First-principles data

Ba-Y-Sn compound BaYSn₃ (space group No. 63) by r²SCAN -> states at the Fermi level per eV per atom of its element (Ba 5d) 0.54, states at the Fermi level per eV per atom of its element (Y 4d) 0.62, states at the Fermi level per eV per atom of its element (Sn 5s) 0.031, states at the Fermi level per eV per atom of its element (Sn 5p) 0.31
La₂GaAs (lanthanum gallium arsenide) (space group No. 63) by r2SCAN+rVV10 -> states at the Fermi level per eV per atom of its element (La 5d) 0.69, states at the Fermi level per eV per atom of its element (La 4f) 0.047, states at the Fermi level per eV per atom of its element (Ga 4s) 0.005, states at the Fermi level per eV per atom of its element (Ga 4p) 0.45, states at the Fermi level per eV per atom of its element (As 4s) 0.002, states at the Fermi level per eV per atom of its element (As 4p) 0.081
PuFe₂Si₂ (plutonium iron silicide) (space group No. 12) by r²SCAN -> states at the Fermi level per eV per atom of its element (Pu 6d) 0.38, states at the Fermi level per eV per atom of its element (Pu 5f) 1.65, states at the Fermi level per eV per atom of its element (Fe 3d) 0.77, states at the Fermi level per eV per atom of its element (Si 3p) 0.14
WNi6Ag (space group P4/mmm) by r²SCAN -> states at the Fermi level per eV per atom of its element (W 5d) 0.31, states at the Fermi level per eV per atom of its element (Ni 3d) 0.47, states at the Fermi level per eV per atom of its element (Ag 4d) 0.14